Ca3Ru4Ge4 in I-43m, #217 was studied in r²SCAN, where its average QTAIM atomic volume of Ca equals 14.4 Å³, its average QTAIM atomic volume of Ru equals 20.9 Å³ and its average QTAIM atomic volume of Ge equals 22.3 Å³.
Ni6SnGe in P-6m2, #187 was studied in r²SCAN, where its average QTAIM atomic volume of Ni equals 11.1 Å³, its average QTAIM atomic volume of Sn equals 14.3 Å³ and its average QTAIM atomic volume of Ge equals 13.3 Å³.
C14H16Cu2I2N2S in P-1, #2 was studied in r²SCAN+rVV10, where its average QTAIM atomic volume of N equals 13.2 Å³, its average QTAIM atomic volume of H equals 6.8 Å³, its average QTAIM atomic volume of Cu equals 14.5 Å³, its average QTAIM atomic volume of C equals 10.1 Å³, its average QTAIM atomic volume of S equals 19.4 Å³ and its average QTAIM atomic volume of I equals 49.9 Å³.
Within r²SCAN, SrCaSn3 in Cmcm, #63 is found to have an average QTAIM atomic volume of Sr of 22.5 Å³, an average QTAIM atomic volume of Ca of 16.1 Å³ and an average QTAIM atomic volume of Sn of 41.3 Å³.
La6Se5S in C2/m, #12 was studied in r²SCAN+rVV10, where its average QTAIM atomic volume of La equals 23.4 Å³, its average QTAIM atomic volume of Se equals 32.5 Å³ and its average QTAIM atomic volume of S equals 28.6 Å³.
K6HF5 in C2/m, #12 was studied in r²SCAN, where its average QTAIM atomic volume of K equals 20.2 Å³, its average QTAIM atomic volume of H equals 18.1 Å³ and its average QTAIM atomic volume of F equals 18.3 Å³.
Within r²SCAN, NbPt12Al3 in P4/mmm is found to have an average QTAIM atomic volume of Nb of 11.3 Å³, an average QTAIM atomic volume of Pt of 17.7 Å³ and an average QTAIM atomic volume of Al of 5.4 Å³.
Within r²SCAN, Sc4Pd2PtAu in R-3m, #166 is found to have an average QTAIM atomic volume of Sc of 10.7 Å³, an average QTAIM atomic volume of Pd of 23.9 Å³, an average QTAIM atomic volume of Pt of 27.6 Å³ and an average QTAIM atomic volume of Au of 27.5 Å³.